Simulation summary

LDA gives GePt₂SiTi₂ (R3m, No. 160) a Θ_D (elastic) of 352.6 K.